DFT results

CdPO3 (space group R3) (uniaxial strain ε = -1.2% along [0001]) was studied in DFT-LDA, where its calculated bandgap energy equals 1.3 eV.
Y4P2Te3 (space group P-43m) was studied in SCAN, where its calculated bandgap energy equals 0.3 eV.
TaBaAsO2 (space group P4/mmm) was studied in HSEsol, where its calculated bandgap energy equals 0.0 eV.
Within DFT (PBEsol), intermetallic Ni4Au3Ag2Sn3 (space group P-3m1) (constrained to the Pd4Au3Ag2Sn3 lattice) is found to have a calculated bandgap energy of 0.0 eV.
HfSi3O8 (space group R3m) was studied in HSE06@PBE, where its calculated bandgap energy equals 6.1 eV.
Sc2Ge2Te5 (space group P-3m1) was studied in HSE06 hybrid DFT, where its calculated bandgap energy equals 1.0 eV.
Si2CO6 (space group C2) (-1.5% biaxial strain parallel to (001), zero out-of-plane strain) was studied in PBE0@PBE, where its calculated bandgap energy equals 9.4 eV.
Within LAK, Pb2SnNb3O9 (lead tin niobium oxide) (space group P-3m1) is found to have a calculated bandgap energy of 0.0 eV.
As measured, unstrained SiO2 (quartz, P3121) has a band gap of 9.0 eV (approximate). quartz (SiO2) (space group P3121) ((0001) in-plane biaxial strain of -1%) was studied in HSE06 hybrid DFT, where its calculated bandgap energy equals 7.5 eV.
Measurements on TiBaO3 (Pm-3m) find a band gap of 3.41 eV (thermal gap from high-temperature equilibrium conductivity (above 600 C), conductivity minimum vs PO2). Within GW (G0W0@PBE), cubic TiBaO3 (space group Pm-3m) is found to have a calculated bandgap energy of 3.0 eV.
GeC (space group I-4m2) was studied in DFT (PBEsol), where its calculated bandgap energy equals 0.0 eV.
Pb2HfZrO6 (lead hafnium zirconium oxide) (space group P4/mmm) was studied in HSE06@PBE, where its calculated bandgap energy equals 3.5 eV.